Calculated properties

Q: What does optB88-vdW//r2SCAN+rVV10 give for a full inhibitor layer of benzoic acid (bound by PhCOOH + OH* → C7H5O2* + H2O) on amorphous SiO2 with 4.1 OH/nm² (1.45 nm² surface unit cell, packing density 3.4 molecules/nm²) (remark: r2SCAN+rVV10 missed its lab check on layers' densities and losses; one patch of a glass that a learned potential made; the slab has a lower form)?
A: The mean reaction energy per molecule is -0.22 eV and the reaction energy of putting back the most weakly held molecule is -0.10 eV.

Task: estimate the harmonic transition-state theory on r2SCAN+rVV10//rev-vdW-DF2 result for the reaction Al(Me-amd)I* → AlI* + Me-amd* on Al/Rh-terminated RhAl(110) (Me-amd: N,N'-dimethylacetamidinate) (remark: the same calculation in rev-vdW-DF2 missed its lab check on barriers; a pose with a barely broken bond is lower; DFT didn't follow the whole path).
Answer: log10 of the forward rate constant in s⁻¹ (200 °C) 2.8, log10 of the forward rate constant in s⁻¹ (300 °C) 4.1 and log10 of the forward rate constant in s⁻¹ (400 °C) 5.0

Task: estimate the DD-PBE0 on HSE06 geometries result for interstitial carbon paired with interstitial hydrogen in diamond cubic Si (charge 0, spin 1/2, about C1 symmetry, nucleus: Si with 4 Si at 2.36 to 2.43 Å, 5.69 Å from the atom with the most spin) (remark: the isotropic part lacks core polarization).
Answer: isotropic ²⁹Si hyperfine coupling a -68.2 MHz and axial ²⁹Si hyperfine coupling b (A∥ = a + 2b) -4.56 MHz

Q: What does PBEsol ΔSCF on r2SCAN+rVV10 geometries give for a surface Hf atom (bonded to 6 O, and to Cl of the adsorbate; 1.4 Å below the adsorbate-free surface's top heavy atom; one of 3 alike) beside the adsorbed product of the step HfCl4 → HfCl3* + Cl* on bare monoclinic HfO2(-111) (coverage 0.76 per nm²) (remark: its lab check passed, but had no case like this; the product may have lower forms; less sure for a transition metal in a compound)?
A: The core-level Hf 4f7/2 binding-energy shift (relative to the substrate's own line) is 0.07 eV.

Task: estimate the r2SCAN ΔSCF on HSE06 geometries result for a Si atom (bonded to 3 O at 1.61 to 1.64 Å and 1 Si at 2.40 Å; bonded to the added O; 0.3 Å into the Si from the interface) at interstitial O (charge 0; 0.9 Å into the Si from the interface) in a stack of Si4O5N2 on Si(001) (remark: atoms' shifts narrowly missed their lab check; one small model of the interface; the frozen core made Si's shifts 12% too large in test molecules).
Answer: core-level Si 2p binding-energy shift (relative to the same atom without the defect) 0.43 eV

Q: What does r2SCAN with a full core hole give for an O atom (neighbours Ga at 1.84 Å (which has 4 O), Zn at 1.94 Å (5 O), In at 2.33 Å (5 O), In at 2.36 Å (6 O)) in amorphous In-Ga-Zn oxide (In:Ga:Zn = 3:1:2) (defect-free, quenched sample 2, 1 eV broadening, energy scale calibrated to ZnO's measured peak) (remark: not checked against measurements; a learned potential made the glass)?
A: The peak cross-section of the O K-edge absorption (1st of 4 peaks) is 0.92 Mb, the peak cross-section of the O K-edge absorption (2nd of 4 peaks) is 0.96 Mb, the peak cross-section of the O K-edge absorption (3rd of 4 peaks) is 0.91 Mb and the peak cross-section of the O K-edge absorption (4th of 4 peaks) is 0.38 Mb.

Task: estimate the r2SCAN meta-GGA result for one Cl atom replacing one O atom in amorphous In-Zn oxide (In:Zn atomic ratio 1:2) (O site, pre-defect bonds 1.95/2.03 Å to Zn and 2.12/2.51 Å to In, E_F = E_C, vs. ½Cl2 and ½O2) (remark: a learned potential made the glass; not checked against measurements; one site in one model).
Answer: formation energy (charge +1) 0.37 eV

Task: estimate the r2SCAN meta-GGA result for an In atom (bonded to 5 O; to 6 O without the defect; 2.24 Å from the defect) at an O vacancy (charge 0; the missing O was bonded to 3 In and 1 Ga; nearest metals In at 1.8 Å, In at 2.0 Å, In at 2.2 Å, Ga at 2.4 Å and Ga at 3.3 Å) in amorphous InGaZnO4 (a-InGaZnO4) (remark: not checked against measurements; a learned potential made the glass; with the core hole its sign may differ).
Answer: initial-state In 1s binding-energy shift (relative to its element's mean in the defect-free film) 0.14 eV and initial-state In 1s binding-energy shift (relative to the same atom without the defect) 0.44 eV

Q: What does RPBE give for cobalt at the coincidence-lattice interface between the (0001) face of Ru and the (001) face of TiN (area per solute 1.01 nm², supercell with 16:11 surface cells, rotation angle 4.3°, in-plane strains in TiN of 3.1% and -0.2%) (remark: not checked against measurements; an idealized interface, with no sites tried inside the TiN)?
A: The segregation energy from a substitutional site in bulk Ru (negative if bound) (most stable site) is -0.88 eV.

Task: estimate the rev-vdW-DF2//r2SCAN+rVV10 result for MoO2Cl2 adsorbed on a full inhibitor layer of butylphosphonic acid (bound by BuPO3H2 + OH* → PC4H10O3* + H2O; 4.5 per nm²), less one molecule per cell, on hydroxylated monoclinic ZrO2(-111), with 4.5 bridging OH per nm² (1.33 nm² cell) (remark: not checked against measurements; includes a rearrangement of the surface; the reference layer relaxed to a lower form).
Answer: molecular adsorption energy (negative if bound) -0.52 eV

Q: What does r2SCAN+rVV10//rev-vdW-DF2 give for Zr5Al3 [I4/mcm] (remark: a lower electronic state may exist; only collinear orders in a small cell were searched)?
A: The net magnetic moment per formula unit is 2.61 μB and the largest atomic moment is 0.56 μB.

Task: estimate the r2SCAN on HSE06 geometries result for Cl on C's site next to a vacancy of C in 4H-SiC [P63mc] (4H polytype, charge +2, spin 1/2, on the quasi-cubic site of C and the quasi-cubic site of C, about C1 symmetry, nucleus: C with 4 Si at 1.87 to 1.89 Å, 1.87 Å from the atom with the most spin, mean of 2 alike).
Answer: net spin on the atom (in its Voronoi cell) 0.054 electrons

Task: estimate the r2SCAN+SOC + Boltzmann transport with a constant mean free path result for Nb7B6C3 [Cmmm] (at the r2SCAN equilibrium geometry, lattice constants ordered a < c < b) (remark: the same calculation in r2SCAN missed its lab check; so anisotropic that a polycrystal's value can lie far from the mean).
Answer: apparent carrier density from the size of the mean Hall coefficient at 295 K 1.17 ×10²² cm⁻³ and Hall mobility at 295 K per nm of mean free path 2.12 cm²/(V s)

Task: estimate the r2SCAN+rVV10 result for one H2O molecule in amorphous TiO2 (at one cell's bottleneck, in a ring of 5 Ti and 5 O atoms, centred 1.4 Å from the nearest atom of the undisturbed glass, closest contact H to O 1.41 Å) (remark: not checked against measurements; a learned potential made the glass; bonds of the glass change; for the intact gas, which may also react with the glass).
Answer: barrier to permeation (highest point of the easiest path through the glass, relative to the free gas) 0.79 eV, barrier to diffusion (highest point of the easiest path through the glass, relative to the lowest site) 1.58 eV and zero-point correction to the barrier to permeation 0.09 eV

Task: estimate the transition-state theory on CCSD(T)//PBE0-D3(BJ) result for the gas-phase reaction Hf(MeCp)2Me(OMe) + H2O → Hf(MeCp)Me(OH)(OMe) + MeCpH (remark: not checked against measurements; the barrier from the reactants' complex may be much higher).
Answer: log10 of the rate per molecule in s⁻¹ under 100 Pa of the co-reactant (200 °C) -7.2, log10 of the rate per molecule in s⁻¹ under 100 Pa of the co-reactant (300 °C) -5.5 and log10 of the rate per molecule in s⁻¹ under 100 Pa of the co-reactant (400 °C) -4.4

Q: What does LAK on r2SCAN geometries give for a Zn atom (bonded to 4 O; 2.92 Å from the defect) at an O vacancy holding two H (charge +2; as one H on metal and a hydroxyl; the missing O was bonded to 4 Zn; nearest metals Zn at 2.1 Å, Zn at 2.2 Å, Zn at 2.3 Å, Zn at 2.8 Å and Zn at 3.7 Å) in amorphous Ga-Zn-O with Ga:Zn = 1:5 (remark: such values missed their lab check; a learned potential made the glass; the sign means little, as η is near 1)?
A: The quadrupole coupling C_Q of ⁶⁷Zn is -5.6 MHz.